Calculated properties

According to r2SCAN+rVV10, polar orthorhombic (Pca21) Hf0.25Zr0.75O2 with Gd on 6.25% of the cation sites and compensating vacancies on 1.56% of the O sites (stress-free, one quasi-random Zr23Hf7Gd2O63 cell) has a mean Born charge of gadolinium of 4.04 e, a mean Born charge of zirconium of 5.33 e, a mean Born charge of hafnium of 5.22 e and a mean Born charge of oxygen of -2.65 e.